Ag2CdGeS4 [Pna21] by r2SCAN meta-GGA → mean Bader basin volume (Ag) 22.3 Å³, mean Bader basin volume (Cd) 20.2 Å³, mean Bader basin volume (Ge) 13.1 Å³, mean Bader basin volume (S) 26.6 Å³